{"compound": "rock salt LiF", "method": "SevenNet-0+D3(BJ) (machine-learned potential)", "enthalpy of formation [eV atom⁻¹]": -3.00, "expt.": "formation enthalpy -612 kJ/mol, or -3.17 eV/atom (standard enthalpy)"}
{"compound": "LaAgSb2", "space_group": "No. 129", "method": "PET-OMAD-S (machine-learned potential)", "enthalpy of formation [eV atom⁻¹]": -0.74}
{"compound": "La2YScO6", "space_group": "No. 8", "method": "r2SCAN", "enthalpy of formation [eV atom⁻¹]": -3.67}
{"compound": "Si3GeO8", "space_group": "No. 71", "method": "PBE", "remark": "doubtful: it includes the strain energy of another functional's geometry", "enthalpy of formation [eV atom⁻¹]": -2.25}
{"compound": "AlIn3P3As", "space_group": "No. 38", "method": "PBE+D3", "remark": "doubtful: it includes the strain energy of another functional's geometry", "enthalpy of formation [eV atom⁻¹]": -0.30}
{"compound": "Ga3AlSbPAs2", "space_group": "No. 6", "method": "r2SCAN", "remark": "doubtful: it includes the strain energy of another functional's geometry", "enthalpy of formation [eV atom⁻¹]": -0.43}
{"compound": "InGaSe2", "space_group": "Pm", "method": "SevenNet-l3i5+D3(BJ) (machine-learned potential)", "enthalpy of formation [eV atom⁻¹]": -0.51}
{"compound": "MoCrO5S", "space_group": "No. 6", "system": "two-dimensional crystal, 1L", "method": "r²SCAN+rVV10", "remark": "doubtful", "enthalpy of formation [eV atom⁻¹]": -1.52}